reaction Rh(cyclo[CH2CHCHCHCHCH])(MeCp)* → Rh(MeCp)* + cyclo[CH2CHCHCHCHCH]* on Rh(100) | harmonic transition-state theory on RPBE//rev-vdW-DF2 (remark: a bond is so stretched that an adsorbate may be little more than its pieces; the barrier may be too low, as DFT didn't follow the whole path) | lg(k_fwd/s⁻¹) at 200 °C: 6.8 | lg(k_fwd/s⁻¹) at 300 °C: 7.8 | lg(k_fwd/s⁻¹) at 400 °C: 8.5
reaction Ru(C2H5)Cp(CO)2* + O* → Ru(cyclo[CCHCHCHCH])(C2H5)(CO)2* + OH* on Ru(10-15) precovered with 5.9 O per nm², lateral cell area: 1.69 nm² | harmonic transition-state theory on RPBE//rev-vdW-DF2 (remark: the layer rearranges into a higher form than its reference, and a lower one may exist; the barrier may be far too high, as the path may not begin at the reactant's lowest pose; the search may have missed a lower arrangement of the layer; may be too fast, as any rise to the separated fragments isn't counted) | log10 of the site-normalized forward rate constant in s⁻¹ at unit coverages, 200 °C: -0.9 | log10 of the site-normalized forward rate constant in s⁻¹ at unit coverages, 300 °C: 1.7 | log10 of the site-normalized forward rate constant in s⁻¹ at unit coverages, 400 °C: 3.6
reaction Ir(CH2CHCHCH2)(Cp)* → Ir(CH2CHCHCH2)* + (Cp)* on Ir(111) precovered with 5.6 NH per nm², lateral cell area: 1.61 nm² | harmonic transition-state theory on rev-vdW-DF2 (remark: this method missed its lab check on clean surfaces' barriers; the layer rearranges into a lower form than its reference; the layer has a lower arrangement that the search missed; counts from the reactant's rearranged layer; the top may be too high, as its layer is in a higher form than the reactant's; the search may have missed a lower arrangement of the layer; DFT didn't follow the whole path; may be too fast, as any rise to the separated fragments isn't counted) | lg(k_fwd/s⁻¹) at 200 °C: -12.2 | lg(k_fwd/s⁻¹) at 300 °C: -8.0 | lg(k_fwd/s⁻¹) at 400 °C: -5.0